Calculated properties

Ni_W–V_Se complex in free-standing monolayer 2H-WSe2 by r2SCAN+rVV10 (remark: not checked against measurements) → formation energy when neutral (from fcc Ni, bcc W and solid Se) 4.73 eV
Te_S + V_S pair on opposite faces of a free-standing 2H-MoS2 monolayer by rev-vdW-DF2 (remark: a lower bound, as the guest's own compounds aren't counted; not checked against measurements) → formation energy when neutral (Mo-rich, with Te from solid Te) 1.44 eV, formation energy when neutral (S-rich, with Te from solid Te) 4.11 eV
F adatom on freestanding monolayer 2H-WS2 under 4% biaxial tensile strain by HSE06 hybrid DFT (remark: not checked against measurements) → formation energy when neutral (from F2 gas) -0.24 eV